free-standing single-layer hexagonal BN, one impact of a neutral 5 eV F atom, θ = 0°, impact parameters 0.71 Å to the topmost B and 0.73 Å to the topmost N, T = 0 K, depth z positive into the slab from the highest host atom, z < 0 above it by r2SCAN molecular dynamics (remark: one trajectory, not a mean) => distance from the impinging particle to its closest neighbor after 115 fs of simulation time 1.31 angstrom, distance from the impinging particle to its closest neighbor after 156.8 fs of simulation time 1.70 angstrom, distance from the impinging particle to its closest neighbor after 198.7 fs of simulation time 1.62 angstrom